DFT results

With DFT (PBEsol), we obtain for the (100) surface of SnSiO4 (Pmn21) (5.9 Å film) an ionization potential of 7.5 eV.
With DFT-LDA, we obtain for a (110) film of AlAs (about 14 Å thick, with P for the outermost As) a theoretical band-gap energy of 0.8 eV.
With DFT-LDA, we obtain for a neutral vacant gallium site (Va_Ga) (4-fold site) in Mg2Ga3AlO8 (Imm2) (supercell of 28 atoms) a total spin magnetic moment of the cell of 3 μ_B and a max. atomic spin moment ms of 0.529 μ_B.
Calculations on BaSrHf2O6 (Cmmm) with SevenNet-l3i5 (machine-learned potential) yield a B0 of 153 GPa.
With DFT-LDA, we obtain for a neutral vacant thorium site (Va_Th) in ThCl4 (I41/amd) (30-atom supercell, Cl-rich conditions) (remark: doubtful: it includes the strain energy of another functional's geometry) a formation energy E_f of 0.4 eV.
With r2SCAN meta-GGA, we obtain for Y2PtZn(110) surface (P4/mmm) (film thickness 12.6 Å) a surface energy γ of 1.2 J m-2.
With DFT (PBE), we obtain for InAlO3 (R3c) a c44 of 84.01 GPa, an ω_max(Γ) of the simulation cell of 656.1 1/cm, a Hill-averaged Poisson ratio of 0.263, a vL (polycrystal) of 7.005 km/s, a vt (polycrystal) of 3.974 km/s and a θD from elastic constants of 599.8 K.
Calculations on the (110) surface of ZnSnSb2 (I-42d) (8.9 Å film) with r2SCAN meta-GGA yield a theoretical band-gap energy of 0.2 eV. Experiment gives bulk ZnSnSb2 (chalcopyrite, I-42d) a band gap of 0.4 eV (298 K).
With vdW-DF-cx, we obtain for Ta2O5 (Cmmm) (remark: doubtful: it includes the strain energy of another functional's geometry) a formation energy of -3.0 eV atom⁻¹. Experiment gives Ta2O5 (phase not stated) a formation enthalpy of -2090 kJ/mol (298 K).
Calculations on Li2PdO2(010) surface (Immm) (film thickness 5.7 Å) with DFT (PBEsol) yield an ionization potential of 4.1 eV.
With MACE-MPA-0 (machine-learned potential), we obtain for TaVWSi6 (I4mm) a c44 of 147.8 GPa, a Hill-averaged Poisson ratio of 0.242, a vL (polycrystal) of 7.219 km/s, a vt (polycrystal) of 4.211 km/s and a θD from elastic constants of 582.7 K.
With HSE06@PBE, we obtain for the (001) surface of monoclinic AlNbO4 (C2/m) (6.2 Å film) a theoretical lowest direct band-gap energy E_dir of 5.789 eV.
Calculations on a sheet of MoSSe (P-3m1) (1 layer) with DFT-LDA (remark: doubtful) yield an E_vac − E_CBM of 4.6 eV.
Calculations on a neutral arsenic-on-aluminum antisite (As_Al) in Ga3AlAs4 (Amm2) (pure-element reservoirs, 32-atom supercell) with SevenNet-0 (machine-learned potential) yield a formation energy E_f of 1.7 eV.
With PBE+D3, we obtain for ZnI2O6 (P3) (remark: doubtful) a harmonic average of the effective mass of holes over crystal directions of 1.994 m_e.
With SevenNet-0 (machine-learned potential), we obtain for a neutral vacant lithium site (Va_Li) (site 3 of 5) in Li5CuCl6 (P3m1) (pure-element reservoirs, 36-atom supercell) a formation energy E_f of 2.9 eV.
Calculations on ZrBr (R-3m) with rev-vdW-DF2 (remark: doubtful) yield an electronic DOS in a window of about ±0.2 eV centered on the Fermi energy of 0.181 states/eV per atom.
Calculations on a substitutional oxygen impurity at the nitrogen site (O_N) in zincblende GaN (F-43m) (1-in-16 replacement) with DFT (PBE) yield a substitutional energy of -0.9 eV.
With PET-MAD-S 1.6 (machine-learned potential), we obtain for Cd2Hg2Mg3ZnSe8 (Cm) a shear modulus (VRH average) of 16.86 GPa, a polycrystalline Young's modulus (Hill) of 45.33 GPa, an ω_max(Γ) of the simulation cell of 295.1 1/cm and an energy of mixing ΔE_mix (reference states: CdHgZn2Se4 and CdHgMg2Se4, both in space group Pmm2) of 1.886 meV atom⁻¹.
Calculations on Zn2SeTe(11-20) surface (P3m1) (film thickness 10.3 Å) with PET-OMAD-S (machine-learned potential) yield a surface energy γ of 0.3 J m-2.
Calculations on Sn2GeSi(11-20) surface (R3m) (6.4 Å thick hydrogen-passivated film) with RPBE yield an E_vac − E_CBM of 3.5 eV.
With DFT (PBE), we obtain for a neutral vacant germanium site (Va_Ge) (site 6 of 6) in SnPbSi4Ge6 (Pm) (supercell of 24 atoms) a mean outward NN displacement Δr around the defect of -0.276 Å and a maximum change in position of a host atom of 0.640 Å.
With PBEsol+D3, we obtain for a sheet of ZnBi2Se4 (R-3m) (2 layers) an E_vac − E_CBM of 4.8 eV.
Calculations on CdZnTe2 (P3m1) with rev-vdW-DF2 yield a theoretical band-gap energy of 0.5 eV.